1. NbMo2C [I4/mmm]: DFT-r2SCAN formation energy -0.29 eV per atom